Mo3N2 (space group #12)
functional: r²SCAN
rigidity modulus: 168 GPa
modulus of elasticity in tension: 432 GPa

Mg6Rh5Cu (space group Immm)
functional: r²SCAN
rigidity modulus: 59 GPa
modulus of elasticity in tension: 153 GPa

TiSbO4 (space group #2)
functional: r²SCAN
rigidity modulus: 69 GPa
modulus of elasticity in tension: 178 GPa

orthorhombic Sr2Ge
functional: r²SCAN
rigidity modulus: 18 GPa
modulus of elasticity in tension: 45 GPa

CrTaO5 (space group P4/n)
functional: r2SCAN+U+rVV10
rigidity modulus: 57 GPa
modulus of elasticity in tension: 128 GPa

Ag3Hg2In3Te8 (space group P-4)
functional: r²SCAN
rigidity modulus: 14 GPa
modulus of elasticity in tension: 38 GPa

BaAg8Al4 (space group #139)
functional: r²SCAN
rigidity modulus: 23 GPa
modulus of elasticity in tension: 64 GPa

Ca3PN (space group Pm-3m)
functional: r2SCAN+rVV10
rigidity modulus: 59 GPa
modulus of elasticity in tension: 139 GPa

La4N3F (space group #65)
functional: r²SCAN
rigidity modulus: 61 GPa
modulus of elasticity in tension: 155 GPa

Pb3TiO5 (space group #4)
functional: r2SCAN+rVV10
rigidity modulus: 24 GPa
modulus of elasticity in tension: 58 GPa

Cd4Te2SeS (space group I-42m)
functional: r2SCAN+rVV10
rigidity modulus: 14 GPa
modulus of elasticity in tension: 38 GPa

Fe2P-type Pd2Ge
functional: r²SCAN
rigidity modulus: 44 GPa
modulus of elasticity in tension: 122 GPa